DFT results

[PBEsol] BaZn2Al5 [Immm] (remark: without LO-TO splitting): highest phonon wavenumber at q = 0 (without LO–TO splitting) = 357 cm-1
[LDA] indium aluminum sulfide (InAlS2) [C2/m] (remark: without LO-TO splitting): highest phonon wavenumber at q = 0 (without LO–TO splitting) = 530 cm-1
[PET-OMat-S (machine-learned potential)] Ag4TeSe5 [I4/m] (remark: without LO-TO splitting): highest phonon wavenumber at q = 0 (without LO–TO splitting) = 151 cm-1
[SevenNet-l3i5 (machine-learned potential)] caesium hexachloroplumbate(IV) (Cs2PbCl6) [P-3m1] (remark: doubtful: it relaxed to a cell whose proportions differ from the given one's by over 8%; without LO-TO splitting): highest phonon wavenumber at q = 0 (without LO–TO splitting) = 257 cm-1
[PET-MAD-S 1.6+D3(BJ) (machine-learned potential)] HgPb2S2I2 [C2/m] (remark: without LO-TO splitting): highest phonon wavenumber at q = 0 (without LO–TO splitting) = 366 cm-1
[PBEsol] intermetallic TiNiAl2 [Cmcm] (remark: without LO-TO splitting): highest phonon wavenumber at q = 0 (without LO–TO splitting) = 415 cm-1
[EAM (force field)] intermetallic FePd3Au [C2/c] (remark: without LO-TO splitting): highest phonon wavenumber at q = 0 (without LO–TO splitting) = 212 cm-1
[MACE-MPA-0+D3(BJ) (machine-learned potential)] intermetallic LiNbIrAl [F-43m] (remark: without LO-TO splitting): highest phonon wavenumber at q = 0 (without LO–TO splitting) = 468 cm-1
[MACE-MPA-0 (machine-learned potential)] intermetallic Co2Pd2Ni5 [C2/m] (remark: without LO-TO splitting): highest phonon wavenumber at q = 0 (without LO–TO splitting) = 239 cm-1
[PET-OMat-S (machine-learned potential)] intermetallic CoGa2Al6 [P-62m] (remark: without LO-TO splitting): highest phonon wavenumber at q = 0 (without LO–TO splitting) = 312 cm-1
[PBEsol] intermetallic Zr2Ta3Ir [P63/mmc] (remark: without LO-TO splitting): highest phonon wavenumber at q = 0 (without LO–TO splitting) = 247 cm-1
[PBEsol] FeSrO2Cl [C2/m] (remark: not the ground state; without LO-TO splitting): highest phonon wavenumber at q = 0 (without LO–TO splitting) = 595 cm-1
[SevenNet-0 (machine-learned potential)] LaMn2GeSi [I4mm] (remark: without LO-TO splitting): highest phonon wavenumber at q = 0 (without LO–TO splitting) = 342 cm-1
[PET-OMat-S (machine-learned potential)] intermetallic Mg2NiAg [P4/mmm] (remark: without LO-TO splitting): highest phonon wavenumber at q = 0 (without LO–TO splitting) = 277 cm-1
[PET-OMat-S (machine-learned potential)] MgZn4Se5 [I-4] (remark: without LO-TO splitting): highest phonon wavenumber at q = 0 (without LO–TO splitting) = 277 cm-1
[PBEsol] distrontium silicate (Sr2SiO4) [Fddd] (remark: without LO-TO splitting): highest phonon wavenumber at q = 0 (without LO–TO splitting) = 881 cm-1
[SevenNet-0 (machine-learned potential)] ZrCu2Si2 [I4/mmm] (remark: without LO-TO splitting): highest phonon wavenumber at q = 0 (without LO–TO splitting) = 523 cm-1
[PBEsol] palladium indium antimonide (Pd2InSb) [P21/c] (remark: without LO-TO splitting): highest phonon wavenumber at q = 0 (without LO–TO splitting) = 198 cm-1
[PBEsol] La6GeTe5 [C2/m] (remark: without LO-TO splitting): highest phonon wavenumber at q = 0 (without LO–TO splitting) = 164 cm-1
[PBEsol] InGa2As2Sb [Cm] (remark: without LO-TO splitting): highest phonon wavenumber at q = 0 (without LO–TO splitting) = 255 cm-1
[PBEsol] BaVSn2F8 [P-1] (remark: without LO-TO splitting): highest phonon wavenumber at q = 0 (without LO–TO splitting) = 443 cm-1
[PET-OMAD-S (machine-learned potential)] hafnium titanium molybdenum nitride (HfTi2MoN4) [P-3m1] (remark: without LO-TO splitting): highest phonon wavenumber at q = 0 (without LO–TO splitting) = 591 cm-1
[PBEsol] TiTaPtAl3 [Amm2] (remark: without LO-TO splitting): highest phonon wavenumber at q = 0 (without LO–TO splitting) = 360 cm-1
[PBEsol] KMgSbCl6 [P312] (remark: without LO-TO splitting): highest phonon wavenumber at q = 0 (without LO–TO splitting) = 292 cm-1
[SevenNet-l3i5 (machine-learned potential)] La3ZnAl3Si2 [P-62m] (remark: without LO-TO splitting): highest phonon wavenumber at q = 0 (without LO–TO splitting) = 225 cm-1
[PET-OMat-S (machine-learned potential)] intermetallic Sc5RuPd4 [P4/mmm] (remark: without LO-TO splitting): highest phonon wavenumber at q = 0 (without LO–TO splitting) = 298 cm-1
[PET-OMat-S (machine-learned potential)] Mg3La3IrPd2 [P-62m] (remark: without LO-TO splitting): highest phonon wavenumber at q = 0 (without LO–TO splitting) = 268 cm-1
[PBEsol] LaPtAs [I41md] (remark: without LO-TO splitting): highest phonon wavenumber at q = 0 (without LO–TO splitting) = 239 cm-1
[SevenNet-0 (machine-learned potential)] Nb7Rh6 [R-3m] (remark: without LO-TO splitting): highest phonon wavenumber at q = 0 (without LO–TO splitting) = 283 cm-1
[PET-OMAD-S (machine-learned potential)] Sr5Ca2 [C2/m] (remark: without LO-TO splitting): highest phonon wavenumber at q = 0 (without LO–TO splitting) = 121 cm-1
[PBEsol] intermetallic Pt3Sn4 [C2/m] (remark: without LO-TO splitting): highest phonon wavenumber at q = 0 (without LO–TO splitting) = 201 cm-1
[PBEsol] lanthanum zinc nitride (La3ZnN) [R-3c] (remark: without LO-TO splitting): highest phonon wavenumber at q = 0 (without LO–TO splitting) = 348 cm-1